Y5CuIn4 (space group P4/mmm), (110) surface, 4.9 Å film by vdW-DF2 -> density of states within about 0.2 eV of the Fermi level 1.021 states/eV per atom
MgScRhPd(110) (space group F-43m), thickness t = 4.5 Å by optB86b-vdW -> density of states within about 0.2 eV of the Fermi level 0.390 states/eV per atom
Sn4Bi2P (space group R-3m) by r2SCAN+rVV10 -> density of states within about 0.2 eV of the Fermi level 0.429 states/eV per atom
ScInAl, (11-20) surface slab, around 14 angstroms thick, outermost aluminum swapped out for cadmium by DFT (LDA) -> density of states within about 0.2 eV of the Fermi level 0.623 states/eV per atom